DFT results

Within r2SCAN+U+rVV10, CsMn2Br6 [No. 12] is found to have an atomic volume of 35.7 Å³ per atom.
Tl2PuBr6 [No. 14] was studied in r2SCAN+U, where its per-atom electron population of the occupied Tl(6s) states equals 2.0, its DOS-weighted average of E − E_VBM over occupied Tl 6s states equals -3.13 eV, its per-atom electron population of the occupied Tl(6p) states equals 0.7, its per-atom electron population of the occupied Pu(6d) states equals 2.3, its per-atom electron population of the occupied Pu(5f) states equals 4.9 and its DOS-weighted average of E − E_VBM over occupied Pu 5f states equals -1.86 eV.
La6P3TeS2 [No. 12] was studied in r2SCAN+rVV10, where its elastic constant C46 equals -10.6 GPa.
MoNiP8 [No. 163] was studied in r2SCAN meta-GGA, where its reflectance trough wavelength equals 390 nm and its reflectivity at the dip equals 47 %.
Within r2SCAN meta-GGA, BaGa2Sn [No. 62] is found to have a per-atom electron population of the occupied Ba(5p) states of 5.9, an occupied Ba 5p band center relative to the Fermi level of -13.92 eV, a per-atom electron population of the occupied Ga(4s) states of 1.2, an occupied Ga 4s band center relative to the Fermi level of -6.34 eV, a per-atom electron population of the occupied Ga(4p) states of 2.4 and an occupied Ga 4p band center relative to the Fermi level of -3.01 eV.
Within r2SCAN+rVV10, KOsH2Cl8 [No. 2] is found to have a m* of holes at 4° from the a-axis of 2.6 mₑ and a hole eff. mass (20° from c) of 16 mₑ.
Within r2SCAN meta-GGA, Sc6Pd5Cu [No. 71] is found to have an electronic DOS at the Fermi energy of 0.66 per eV per atom.
Within r2SCAN meta-GGA, PtAu4Zn5 [No. 123] is found to have a per-atom electron population of the occupied Pt(5d) states of 9.4, an occupied Pt 5d band center relative to the Fermi level of -3.50 eV, a per-atom electron population of the occupied Au(5d) states of 9.8, an occupied Au 5d band center relative to the Fermi level of -5.15 eV, a per-atom electron population of the occupied Zn(3d) states of 10 and an occupied Zn 3d band center relative to the Fermi level of -7.85 eV.